r2SCAN+rVV10 shifted to the HSE06 gap predicts that C8H6N2O3 (space group P21/c, monoclinic) has a static refractive index n(0) of 1.91, an electronic contribution to the dielectric constant of 3.65, a refractive index at 589 nm of 2.02, a static electronic birefringence of 0.565, a birefringence at 589 nm of 0.689 and a V_d of 8.1.
r2SCAN+rVV10 shifted to the HSE06 gap predicts that LiBaLuSe3 (space group Cmcm) has a calculated onset–gap separation (E_onset − E_gap) of 0.64 eV, a direct absorption onset at α = 10 μm⁻¹ of 4.00 eV, a direct contribution to the absorption coefficient at 589 nm of 0.00 per μm and an ideal solar cell efficiency for a 0.5 μm thick absorber with direct absorption only of 4.8 %.
r2SCAN+rVV10 predicts that TlMgAuSe2 (space group P2/c) has a selenium electric field gradient (V_zz) of 19.3 ×10²¹ V/m² and a η of the EFG at Se of 0.25.
r2SCAN meta-GGA gives L12 Pd3Ag a logarithmic derivative of the magnetic moment with respect to volume of 7.73 and a modulus of hydrostatic compression of 158 GPa.